Task: estimate the r²SCAN result for substitutional Cr on the Ti site in rutile (TiO2) (spin magnetic moments of 1 and 2 μB in charge states +1 and 0, respectively) (remark: depends on the cell's size; such values missed their lab check).
Answer: effective phonon energy ħΩ in charge state +1, along the +1/0 configuration coordinate 29 meV, relaxation energy in charge state 0, from the equilibrium geometry of charge state +1 0.88 eV, dimensionless Huang–Rhys coupling constant S for the defect relaxing in charge state 0 from its charge +1 geometry 29, effective phonon energy ħΩ in charge state 0, along the +1/0 configuration coordinate 24 meV and full width at half maximum of the emission band at 0 K for electron capture at charge +1 0.47 eV